atomic F adsorbed on bare tetragonal SrTiO3(001), SrO-ended, 0.83 adsorbates per nm² by r2SCAN+rVV10 (remark: the real surface's reconstruction is left out) -> deformation energy of the substrate 1.28 eV, interaction energy between the deformed adsorbate and the deformed surface -4.54 eV, nonlocal vdW term of the adsorption energy -0.03 eV, zero-point energy change upon adsorption (ΔZPE) 0.04 eV, maximum harmonic frequency of the adsorbate 271 cm⁻¹
AlMe3 adsorbed on bare amorphous HfO2, intact molecule, surface coverage 0.84 nm^-2 by r2SCAN+rVV10 (remark: one small patch, and a learned potential made the glass) -> deformation energy of the substrate 1.30 eV, deformation energy of the adsorbate 1.68 eV, interaction energy between the deformed adsorbate and the deformed surface -5.51 eV, nonlocal vdW term of the adsorption energy -0.55 eV
MoCl5 adsorbed on amorphous SiO2 with 4.1 Si-CH3 per nm², coverage 0.69 per nm², intact by r2SCAN+rVV10 (remark: one small patch, and a learned potential made the glass) -> deformation energy of the substrate 0.01 eV, deformation energy of the adsorbate 0.05 eV, interaction energy between the deformed adsorbate and the deformed surface -0.60 eV, nonlocal vdW term of the adsorption energy -0.36 eV, zero-point energy change upon adsorption (ΔZPE) 0.02 eV, maximum harmonic frequency of the adsorbate 433 cm⁻¹
SiH3(NiPr2) adsorbed on the clean Ni(111) surface, intact molecule, surface coverage 1.20 nm^-2 by r2SCAN+rVV10 (remark: at best metastable, as a reacted form is lower in r2SCAN+rVV10) -> deformation energy of the substrate 0.01 eV, deformation energy of the adsorbate 0.17 eV, interaction energy between the deformed adsorbate and the deformed surface -1.09 eV, nonlocal vdW term of the adsorption energy -0.66 eV
Ti(OiPr)4 adsorbed on fluorinated α-Al2O3(0001), with 15.3 bridging F per nm², coverage 0.73 per nm², intact by r2SCAN+rVV10 -> deformation energy of the substrate 0.02 eV, deformation energy of the adsorbate 0.05 eV, interaction energy between the deformed adsorbate and the deformed surface -0.87 eV, nonlocal vdW term of the adsorption energy -0.65 eV
CF4 on 2×1-reconstructed Si0.5Ge0.5(100) with both atoms of each dimer capped by one H, intact molecule, surface coverage 0.82 nm^-2 by r2SCAN+rVV10 (remark: one random arrangement of the alloy) -> deformation energy of the substrate 0.00 eV, deformation energy of the adsorbate 0.00 eV, interaction energy between the deformed adsorbate and the deformed surface -0.19 eV, nonlocal vdW term of the adsorption energy -0.15 eV, zero-point energy change upon adsorption (ΔZPE) 0.01 eV, maximum harmonic frequency of the adsorbate 1234 cm⁻¹
W(NtBu)2(NMe2)2 adsorbed on hydroxylated anatase TiO2(001), with 4.7 terminal OH per nm², intact molecule, surface coverage 0.39 nm^-2 by r2SCAN+rVV10 (remark: the real surface's reconstruction is left out) -> deformation energy of the substrate 1.91 eV, deformation energy of the adsorbate 1.53 eV, interaction energy between the deformed adsorbate and the deformed surface -5.27 eV, nonlocal vdW term of the adsorption energy -1.17 eV
Sn(NMe2)4 adsorbed on hydroxylated hexagonal La2O3(0001), with 10.0 OH per nm², intact molecule, surface coverage 0.83 nm^-2 by r2SCAN+rVV10 (remark: one of several forms of this termination; the surface is metastable, as it has a lower form; a bond of the surface opens) -> deformation energy of the substrate 1.41 eV, deformation energy of the adsorbate 1.71 eV, interaction energy between the deformed adsorbate and the deformed surface -4.80 eV, nonlocal vdW term of the adsorption energy -1.03 eV